Computed values

α-cristobalite SiO2(101) with 4.9 single Si-OH groups per nm², reaction O-V(NEtMe)3* → O-V(NEtMe)(NMeCHMe)* + HNEtMe (hydrogen transfer between ligands; following O-H* + V(NEtMe)4 → O-V(NEtMe)3* + HNEtMe; the grafted V is bonded to one O of the surface), 1.63 nm² surface cell | transition-state theory on HSE06-D3(BJ)//r2SCAN+rVV10 (remark: not checked against measurements) | log10 of the rate constant of crossing the barrier in s⁻¹ (100 °C): -9.1 | log10 of the rate constant of crossing the barrier in s⁻¹ (200 °C): -4.5 | log10 of the rate constant of crossing the barrier in s⁻¹ (300 °C): -1.5 | log10 of the rate constant of crossing the barrier in s⁻¹ (400 °C): 0.6